First-principles data

* YPt2Si2 [No. 129]: r2SCAN meta-GGA single-crystal elastic constant C11 242 GPa, single-crystal elastic constant C12 95.3 GPa, single-crystal elastic constant C13 150 GPa, single-crystal elastic constant C33 245 GPa, single-crystal elastic constant C44 66.9 GPa, single-crystal elastic constant C66 9.8 GPa
* CrMn2C [No. 11]: r2SCAN meta-GGA E_f 0.09 eV atom⁻¹
* KAuSe [Cmcm]: r²SCAN+rVV10 energy separation ΔE to the next valence band 0.78 eV
* Ca2Cu3Ga4 [No. 69]: r2SCAN meta-GGA interband contribution to ε_2 at 0.5 eV 61, interband contribution to ε_2 at 0.75 eV 55, interband contribution to ε_2 at 1 eV 52, interband contribution to ε_2 at 1.25 eV 48, interband contribution to ε_2 at 1.5 eV 30, interband contribution to ε_2 at 2 eV 16
* SrCa2SbO6 [No. 1]: r²SCAN shifted to the HSE06 gap refractive index in the long-wavelength limit 1.96, ε_inf 3.84, index of refraction n for 589 nm light 2.17, birefringence Δn at long wavelengths 0.367, Δn at 589 nm 0.474, direct absorption onset at α = 1 μm⁻¹ 1.99 eV
* LaScB12 [No. 123]: r2SCAN meta-GGA wavelength of the dip in R(λ) 660 nm, reflectance at the dip 14 %
* Sc3RhIr2Sn3 [No. 189]: r2SCAN meta-GGA intraband plasma frequency 3.56 eV, √⟨v_F²⟩ 4.58 ×10⁵ m/s, ρ_0 × λ 18.5 ×10⁻¹⁶ Ω m², ħω_p,min 2.90 eV, largest principal plasma frequency 4.61 eV, ρ_0λ along the best axis 11.7 ×10⁻¹⁶ Ω m²
* Nb2RuAu [No. 123], 99Ru Mössbauer spectrum: r2SCAN meta-GGA Ru isomer shift relative to Ru metal 0.13 mm/s, electric quadrupole interaction parameter eQV_zz for ruthenium 0.56 mm/s, Ru-site V_zz 7.19 ×10²¹ V/m², ruthenium electric field gradient (EFG) asymmetry parameter 0.00